compound; symmetry; case; method; result
wurtzite ZnO; P63mc; (10-10) surface; the study of adsorption in HSE06 (starting from r2SCAN+U's structures); E_ads of CO (HSE06) -0.32 eV
Pt5P2; C2/c; (010) surface, slab: large; RPBE; "adsorption energy of atomic carbon at the GGA-RPBE level 2.87 eV; adsorption energy of atomic oxygen at the GGA-RPBE level 0.06 eV; DFT-RPBE ΔΔE_ads(C − O) 2.811 eV"